DFT results

## am-HfO₂ with a surface OH concentration of 6.7 per nm², surface Hf atom (bonded to 7 O, and to F of the adsorbate; 4.4 Å below the adsorbate-free surface's top heavy atom; one of 2 alike) beside reacted XeF2 (split into Xe (with no bond to the surface) and 2 × F (on Hf)), coverage 0.84 × 10¹⁴ cm⁻²
r²SCAN ΔSCF on r²SCAN+rVV10 geometries results
remark: its lab check passed, but had no case like this; one small patch, and a learned potential made the glass; other products may be lower; less sure for a transition metal in a compound
core-level Hf 4f7/2 binding-energy shift (relative to the substrate's own line): 0.09 eV
initial-state part of the Hf 4f7/2 shift (relative to the substrate's own line): 0.05 eV
final-state (screening) part of the Hf 4f7/2 shift (relative to the substrate's own line): 0.04 eV